DFT results

| compound | system | functional | remark | formation energy at the most stable site (charge -1, as a hydroxyl beside two trapped electrons) [eV] |
|---|---|---|---|---|
| interstitial H in amorphous InGaZnO4 | 168-atom sample no. 1, Fermi level at the conduction band minimum, against ½H2 | HSE06 | a learned potential made the glass; not checked against measurements; includes a lasting rearrangement of the glass | -0.11 |
| interstitial H in non-crystalline Ga-Zn oxide of metal ratio Ga:Zn = 2:1 | EF at CBM, ½H₂ as reference state, 168-atom structure no. 7 | HISS | a learned potential made the glass; not checked against measurements; includes a lasting rearrangement of the glass | -0.21 |